I substituting for Te (next to 5 Ba and 1 Ca) in Ba3CaTe4 (Cmmm) (1 in 16) was studied in HSE06, where its calculated maximum gap around the Fermi energy equals 2.263 eV and its calculated energy gap between occupied and unoccupied states equals 0.000 eV.
Within r2SCAN+rVV10, Ti substituting for Hf (10-fold site) in Hf3Te2 (I4/mmm) (3.7% Ti) is found to have a near-Fermi-level density of states (DOS, window half-width ≈ 0.4 eV) of 0.524 states/eV per atom.